First-principles data

ZnInGaO4 (R3m), Si on In's site, ordered model, charge +1
functional: r2SCAN
on-site force constant of Si along the softest direction: 16.5 eV/Å²
on-site force constant of Si along the intermediate principal axis: 20.1 eV/Å²
on-site spring constant k_max of silicon in the direction of greatest stiffness: 20.1 eV/Å²